BEEF-vdW, on RPBE's structures gives the (001) face of TiSiAs (P4/nmm) (slab: large) a Cl adsorption energy (BEEF-vdW) of -0.53 eV. BEEF-vdW, on RPBE's structures gives the (112̄1) face of titanium chromium boride (Ti₂CrB₆) (P6/mmm) (slab: large) a Cl adsorption energy (BEEF-vdW) of -1.44 eV, a BEEF-vdW-computed energy of adsorption for OH of -1.22 eV and a difference in adsorption energies (Cl minus OH) at the BEEF-vdW level of -0.22 eV. BEEF-vdW, on RPBE's structures predicts that the (001) surface of TiGeSb (P4/nmm) (slab: large) has a Cl adsorption energy (BEEF-vdW) of -0.68 eV.